{"formula": "clean Pt(111) surface", "case": "surface Pt atom (bonded to 9 Pt, and to O of the adsorbate; level with the adsorbate-free surface's top heavy atom; one of 6 alike) beside reacted O3 (split into O2 (on Pt) and O (on Pt)), adsorption density 0.94 nm⁻²", "xc": "RPBE ΔSCF on r²SCAN+rVV10 geometries", "remark": "other products may be lower", "binding energy of the Pt 4f7/2 photoemission line (zero at the Fermi level, calibrated using one measured line) [eV]": 71.14, "Pt 4f7/2 CLS relative to the substrate component [eV]": 0.08}